DFT results

ωB97M-V/SMD//B3LYP-D4 gives the intermediate state in Y-O bond cleavage by F⁻(aq) in Y2O3 modeled as the cluster YCl2(H2O)-OY(OH)2(H2O) (3 further explicit waters, etchant at 1 mol/L, a path on which the metal first binds the new group; at this point: with the bond whole and a new group other than water on the metal) an Y–O(leaving group) Wiberg bond index of 0.45, a net atomic charge of the yttrium centre from intrinsic atomic orbitals of 1.22 e, an IAO atomic charge on the departing O atom of -0.84 e and a Wiberg bond index of the newly formed Y–F bond of 0.54.
RPBE//rev-vdW-DF2 gives the decomposition of surface-bound CCHCHCHO to surface-bound CCHCHCO and hydrogen adatom on Ru(10-11) (remark: not checked against measurements) a reaction energy at infinite separation of the adsorbed species of -0.37 eV.
HSE06 ΔSCF on r²SCAN+rVV10 geometries predicts that an O atom (bonded to 2 Si of the surface) of reacted RuO4 (split into O3Ru (on Ge and Si) and O (on Si)) on Si0.5Ge0.5(100)-(2×1):H with one H per dimer atom (surface coverage 0.82 nm⁻²) (remark: not checked against measurements; one random arrangement of the alloy; other products may be lower) has an O 1s binding energy shift relative to O bonded to Ru in gas-phase RuO4 of -3.69 eV.
HSE06 ΔSCF on r²SCAN+rVV10 geometries predicts that an N atom (in C2H6N; bonded to 2 C, and to Al of the surface) of reacted SiMe2(NMe2)2 (split into C4H12NSi (on Al and N) and C2H6N (on Al)) on pristine AlN(10-10) (surface coverage 1.08 nm⁻²) (remark: not checked against measurements; other products may be lower) has a ΔBE(N 1s) relative to N bonded to 2 C and 1 Si in Me2Si(NMe2)2(g) of -1.27 eV.
DD-PBE0 gives self-trapped holes (a peroxide at charge +2) in amorphous In-Ga-Zn oxide (In:Ga:Zn = 5:1:6) (mean over sites at the top of the valence band) (remark: a learned potential made the glass; not checked against measurements, and a related check on crystals missed) an Ec − ε(+2/0) of 1.73 eV and an ε(+2/0) − Ev of 1.17 eV.
DD-PBE0 on r²SCAN geometries gives an Al atom dissolved interstitially in amorphous GeO2 (defect charge +1, EF at mid-gap, mean over cells (lowest-energy site in each)) (remark: not checked against measurements; a learned potential made the glass) a solution energy relative to an isolated Al atom of -7.95 eV.
RPBE-D3//r²SCAN+rVV10 gives AlMe3 adsorbed on hydroxylated rutile SnO2(110), with 4.7 terminal OH and 4.7 bridging OH per nm² (coverage 0.78 per nm², intact) (remark: not checked against measurements; depends on the slab's thickness; at best metastable, as a reacted form is lower in r2SCAN+rVV10) an adsorption energy with respect to half a free trimethylaluminum dimer of -0.58 eV.
ωB97M-V//ωB97X-D3(BJ) gives SiCl(OSiH3)⁺ → SiCl⁺ + SiH3O (gas phase) (remark: not checked against measurements) a dissociation energy at 0 K of 3.51 eV.